Calculated properties

Formula & Space group & System & Functional & Remark & ΔE$_{sub}$ [eV] \\
\hline
BiAlO$_3$ & P4mm, #99 & antimony substituting for bismuth (Sb$_{Bi}$), 1 out of 8 & r2SCAN+rVV10 & - & 0.30 \\
Au$_4$InSn$_2$ & Pbam, #55 & zinc substituting for indium (Zn$_{In}$), 1 out of 4 & r2SCAN+rVV10 & - & 0.42 \\
Hf$_2$Mn$_3$Ga & R$\bar{3}$m, #166 & scandium substituting for hafnium (Sc$_{Hf}$), 1 out of 8 & PET-MAD-S 1.6 (machine-learned potential) & - & 0.27 \\
Nb3Mo & Fm-3m & Mn substituting for Mo, 1 in 8 & AM05 & doubtful: it includes the strain energy of another functional's geometry & 0.29 \\
Ta$_4$GaAlC$_2$ & P$\bar{6}$m2, #187 & boron substituting for carbon (B$_{C}$), 1 out of 8 & r2SCAN & - & 0.13 \\
Sc$_5$BiTe$_4$ & C2/m, #12 & selenium substituting for tellurium (Se$_{Te}$) (site 1 of 2), 1 out of 12 & PBEsol & - & -1.12 \\
Pt$_2$ZnGa$_2$ & P$\bar{3}$m1, #164 & silver substituting for zinc (Ag$_{Zn}$), 1 out of 6 & WC & doubtful: it includes the strain energy of another functional's geometry & 1.15 \\
WFeCo$_2$ & P4/mmm, #123 & ruthenium substituting for iron (Ru$_{Fe}$), 1 out of 8 & r2SCAN+rVV10 & doubtful: the cells may be in different spin or electronic states, so their differences needn't come from the stated change & -0.40 \\
Sc$_4$CSb$_2$ & I4/mmm, #139 & tin substituting for antimony (Sn$_{Sb}$), 1 out of 10 & r2SCAN & - & 0.42 \\
CaCu$_2$O$_3$ & Pmmn, #59 & potassium substituting for calcium (K$_{Ca}$), 1 out of 8 & PBEsol & - & 3.55 \\
AgCu & P4mm & Au substituting for Ag (site 2 of 5), 1 in 20 & r2SCAN+SOC & doubtful: it includes the strain energy of another functional's geometry & -0.35 \\
hexagonal HfB$_2$ & - & nickel substituting for hafnium (Ni$_{Hf}$), 1 out of 8 & SevenNet-l3i5 (machine-learned potential) & doubtful & 3.95 \\
Pd$_3$S$_4$ & Fd$\bar{3}$m, #227 & selenium substituting for sulfur (Se$_{S}$), 1 out of 32 & HSE06 & - & -0.03 \\
Tl$_2$HSI & P4mm, #99 & arsenic substituting for sulfur (As$_{S}$), 1 out of 6 & PBEsol & doubtful & 1.82 \\
V$_2$Si$_2$O$_7$ & C2/m, #12 & boron substituting for silicon (B$_{Si}$), 1 out of 6 & HSE06 & doubtful: the cell isn't fully relaxed & 2.68 \\
Ba$_4$Sb$_3$ & I$\bar{4}$3d, #220 & strontium substituting for barium (Sr$_{Ba}$), 1 out of 16 & LDA & doubtful: it includes the strain energy of another functional's geometry & 0.07 \\